With PBE0-D3(BJ), we obtain for the gas-phase reaction ZnH2 + HF → ZnHF + H2 (remark: not checked against measurements) a ΔH(298 K) of reaction of -67.8 kJ mol⁻¹ and a ΔrS(298 K, 1 bar) of -11 J/(mol K).